DFT results

| crystal | symmetry | system | theory | remark | result | lab value |
|---|---|---|---|---|---|---|
| demicheleite-(I) (BiSI) | Pnma | - | AM05 | - | orientationally averaged effective hole mass (harmonic average) 0.946 m0 | - |
| AsOF | Cc | +3% biaxial strain in the (100) plane | r²SCAN | - | orientationally averaged effective hole mass (harmonic average) 1.699 m0 | - |
| C$_{15}$H$_{30}$InN$_{3}$O$_{3}$S$_{3}$ | P$\bar{1}$ | at 1.5 GPa | LDA | doubtful | orientationally averaged effective hole mass (harmonic average) 4.978 m0 | - |
| CuFeBr2I2 | P1 | -2% biaxial strain in the (010) plane | HSE06 | - | orientationally averaged effective hole mass (harmonic average) 1.907 m0; maximum site-projected spin moment 3.926 μ_B; energy difference ΔE with respect to the unstrained lattice 1.435 meV/atom; average in-plane stress (tensile positive) -0.324 GPa | - |
| KAg$_{2}$PCl$_{6}$ | R3 | +3% biaxial strain in the (0001) plane, other dimensions held | HSE06 | doubtful | orientationally averaged effective hole mass (harmonic average) 1.999 m0 | - |
| alpha-quartz silica | P3$_{2}$21 | +3% shear strain between [0001] and [11-20] | r²SCAN | doubtful | orientationally averaged effective hole mass (harmonic average) 4.175 m0 | - |
| BaLa$_{2}$FeO$_{6}$ | R$\bar{3}$ | - | r²SCAN | doubtful | orientationally averaged effective hole mass (harmonic average) 6.255 m0 | - |
| monoclinic AlNbO4 | C2/m | +1.6% uniaxial strain along [010], other dimensions held | AM05 | doubtful | orientationally averaged effective hole mass (harmonic average) 2.992 m0 | - |
| B8 magnesium telluride | - | +0.5% uniaxial strain along [1-100] | r²SCAN | - | orientationally averaged effective hole mass (harmonic average) 0.344 m0; energy difference ΔE with respect to the unstrained lattice 0.133 meV/atom; uniaxial stress (tension positive) 0.331 GPa | - |
| BAlN$_{2}$ | Pca2$_{1}$ | +3% biaxial strain in the (001) plane | r²SCAN | - | orientationally averaged effective hole mass (harmonic average) 0.674 m0; energy difference ΔE with respect to the unstrained lattice 24.64 meV/atom; average in-plane stress (tensile positive) 16.16 GPa | - |
| C$_{2}$P$_{4}$O$_{4}$Se$_{3}$ | C2/c | - | rVV10 | doubtful | orientationally averaged effective hole mass (harmonic average) 0.955 m0 | - |
| carbon disulfide (CS$_{2}$) | P4$_{2}$/mnm | - | mTASK | doubtful | orientationally averaged effective hole mass (harmonic average) 1.478 m0 | - |
| Ca$_{2}$AuO$_{2}$Cl | R$\bar{3}$m | - | HSE06 | doubtful: the k-points may have missed a band edge, or a crossing of bands | orientationally averaged effective hole mass (harmonic average) 0.801 m0 | - |
| RbAlAsH | P6$_{3}$mc | on the lattice of RbAlPH | PBEsol | - | orientationally averaged effective hole mass (harmonic average) 0.339 m0; Voigt–Reuss–Hill shear modulus 25.47 GPa; Hill-averaged Young's modulus 64.87 GPa; c$_{11}$ 93.18 GPa; c$_{12}$ 45.06 GPa | - |
| LiBiOSe | P4/nmm | - | MGGAC | doubtful | orientationally averaged effective hole mass (harmonic average) 0.940 m0 | - |
| tin disulfide (SnS$_{2}$) | Fd$\bar{3}$m | at 3 GPa | MN15-L | - | orientationally averaged effective hole mass (harmonic average) 0.789 m0 | - |
| C4H6O2 | P21/c | at 6 GPa | r2SCAN+D3(BJ) | - | orientationally averaged effective hole mass (harmonic average) 2.896 m0 | - |
| Ba$_{2}$ZrPbO$_{6}$ | C2/m | - | r2SCAN+rVV10 | doubtful | orientationally averaged effective hole mass (harmonic average) 1.927 m0 | - |
| wurtzite zinc telluride | P6$_{3}$mc | -2.4% biaxial strain in the (10-10) plane, other dimensions held | PBEsol | - | orientationally averaged effective hole mass (harmonic average) 0.249 m0; energy difference ΔE with respect to the unstrained lattice 13.34 meV/atom; average in-plane stress (tensile positive) -3.212 GPa | unstrained ZnTe (zincblende, F-43m): hole mass 0.65 m_e |
| Ag2GeS2Te | Cmc21 | - | MS0 | - | orientationally averaged effective hole mass (harmonic average) 0.224 m0 | - |
| C4H10N2O4 | Pccn | -2% biaxial strain in the (010) plane | rVV10 | doubtful | orientationally averaged effective hole mass (harmonic average) 5.309 m0 | - |
| Na$_{3}$Ba$_{3}$P$_{2}$Bi | P$\bar{6}$2m | at 3 GPa | GLLB-SC | - | orientationally averaged effective hole mass (harmonic average) 0.426 m0 | - |
| MgSnCl$_{6}$ | P312 | - | r²SCAN | - | orientationally averaged effective hole mass (harmonic average) 1.132 m0; Voigt–Reuss–Hill shear modulus 21.16 GPa; Hill-averaged Young's modulus 53.37 GPa; c$_{11}$ 62.80 GPa; c$_{12}$ 22.86 GPa | - |
| Pb$_{2}$Sn$_{6}$Se$_{7}$S | Cm | - | r2SCAN+rVV10 | - | orientationally averaged effective hole mass (harmonic average) 0.179 m0 | - |
| CS$_{14}$ | R$\bar{3}$m | - | LDA | - | orientationally averaged effective hole mass (harmonic average) 3.102 m0 | - |
| RbKCu$_{4}$Cl$_{4}$I$_{2}$ | Pm | - | HSE06 | doubtful | orientationally averaged effective hole mass (harmonic average) 2.507 m0 | - |
| SO2 | Aea2 | at 0.5 GPa | r2SCAN+D3(BJ) | - | orientationally averaged effective hole mass (harmonic average) 1.760 m0 | - |
| GaAl$_{5}$P$_{4}$As$_{2}$ | Cm | -1% biaxial strain in the (001) plane | r²SCAN | - | orientationally averaged effective hole mass (harmonic average) 0.386 m0; energy difference ΔE with respect to the unstrained lattice 2.145 meV/atom; average in-plane stress (tensile positive) -1.627 GPa | - |
| Ga$_{5}$Al$_{3}$N$_{8}$ | R3m | - | r²SCAN | - | orientationally averaged effective hole mass (harmonic average) 0.615 m0 | - |
| C$_{13}$H$_{9}$BrN$_{2}$O$_{2}$Te | P2$_{1}$/c | - | HSE06+D3 | doubtful | orientationally averaged effective hole mass (harmonic average) 3.976 m0 | - |
| C$_{24}$H$_{16}$N$_{2}$ | P2$_{1}$/c | - | rVV10 | doubtful: the cell isn't fully relaxed | orientationally averaged effective hole mass (harmonic average) 3.563 m0 | - |
| Al$_{7}$N$_{2}$P$_{5}$ | I$\bar{4}$m2 | - | PBEsol | - | orientationally averaged effective hole mass (harmonic average) 0.375 m0; optical transition energy (median) 4.960 eV | - |